First-principles data

orthorhombic Ti6TaCo5 [No. 71]
functional: DFT (PBEsol)
longitudinal speed of sound in a polycrystal: 5.647 km/s
transverse speed of sound in a polycrystal: 2.674 km/s
elastic Debye temperature: 378.1 K

monoclinic FeSeO3F [No. 14]
functional: DD-RSH-CAM
remark: not the ground state
theoretical widest gap near the Fermi level: 5.500 eV
theoretical gap between filled and empty levels: 5.500 eV
largest spin moment on one atom: 4.467 μB